gaseous InMe2I, name: iododimethylindium; binary-encounter-Bethe (BEB) theory on Hartree-Fock orbitals with an ωB97M-V threshold (remark: not checked against measurements); peak total electron-impact ionization cross section: 15.3 Å²; electron energy at the peak of the ionization cross section: 65 eV
gaseous MnF2, name: manganese difluoride; binary-encounter-Bethe (BEB) theory on Hartree-Fock orbitals with an ωB97M-V threshold (remark: not checked against measurements; Hartree-Fock's electronic state may differ from DFT's); peak total electron-impact ionization cross section: 5.00 Å²; electron energy at the peak of the ionization cross section: 122 eV
gaseous NiCp(allyl), name: (allyl)(cyclopentadienyl)nickel; binary-encounter-Bethe (BEB) theory on Hartree-Fock orbitals with an ωB97M-V threshold (remark: not checked against measurements; its ionization threshold is unsure; Hartree-Fock's electronic state may differ from DFT's); peak total electron-impact ionization cross section: 20.0 Å²; electron energy at the peak of the ionization cross section: 82 eV
gaseous SnMe2(OH)2, name: dihydroxodimethyltin; binary-encounter-Bethe (BEB) theory on Hartree-Fock orbitals with an ωB97M-V threshold (remark: not checked against measurements); peak total electron-impact ionization cross section: 12.6 Å²; electron energy at the peak of the ionization cross section: 79 eV
gaseous GaEtCl2, name: dichloro(ethyl)gallium; binary-encounter-Bethe (BEB) theory on Hartree-Fock orbitals with an ωB97M-V threshold (remark: not checked against measurements); peak total electron-impact ionization cross section: 14.1 Å²; electron energy at the peak of the ionization cross section: 74 eV
gaseous IrI, name: iridium monoiodide; binary-encounter-Bethe (BEB) theory on Hartree-Fock orbitals with an ωB97M-V threshold (remark: not checked against measurements; Hartree-Fock's electronic state may differ from DFT's); peak total electron-impact ionization cross section: 11.7 Å²; electron energy at the peak of the ionization cross section: 60 eV
gaseous Mo(CO)4(PMe3), name: tetracarbonyl(trimethylphosphine)molybdenum; binary-encounter-Bethe (BEB) theory on Hartree-Fock orbitals with an ωB97M-V threshold (remark: not checked against measurements; Hartree-Fock's electronic state may differ from DFT's); peak total electron-impact ionization cross section: 27.9 Å²; electron energy at the peak of the ionization cross section: 80 eV
gaseous Co(CO)2, name: dicarbonylcobalt; binary-encounter-Bethe (BEB) theory on Hartree-Fock orbitals with an ωB97M-V threshold (remark: not checked against measurements; Hartree-Fock's electronic state may differ from DFT's); peak total electron-impact ionization cross section: 8.32 Å²; electron energy at the peak of the ionization cross section: 96 eV